First-principles data

formula; space group; case; theory; remark; result
SiGe5N8; R-3m; -; PBE; doubtful: it includes the strain energy of another functional's geometry; ΔH_f -0.10 eV atom⁻¹
Hf2TiNbO8; I-4m2; -; PBE; -; volume per atom 10.5 A^3/atom
delafossite ScCuO2; R-3m; neutral Li interstitial, supercell size: 28 atoms, reference: pure elements; PBE; doubtful: it includes the strain energy of another functional's geometry; defect formation energy 0.52 eV
In4Se3S; C2/m; 2D sheet, thickness of 2 layers; HSE06@PBE; -; ionization potential (IP) 6.20 eV
BaCaTi2O6; Amm2; Pb substituting for Ba, 1 in 4; AM05; doubtful: it includes the strain energy of another functional's geometry; ΔE_sub 4.00 eV
HfTiGe2O8; P-1; -; PBEsol; -; ΔE_mix vs. P21/c TiGeO4 and P21/c HfGeO4 6.628 meV atom⁻¹
α-lithium gallate(11-20) surface; R-3m; slab thickness = 7.3 Å; PBEsol; -; "mean nearest-neighbor separation 1.931 angstrom; extent of the slab's atomic coordinates along the surface normal 5.818 angstrom; shortest interatomic distance d_min 1.831 angstrom"
CuAu-ordered InGaSb2; P-4m2; -; PBE; doubtful: the k-mesh, or the interpolation on it, may be too coarse; "Hill shear modulus 18.96 GPa; Hill-averaged Young's modulus 49.20 GPa; Hill-averaged Poisson ratio 0.297; polycrystalline P-wave velocity 3.505 km s⁻¹; polycrystalline shear wave velocity 1.883 km s⁻¹; Debye temperature Θ_D from the average sound velocity 194.7 K"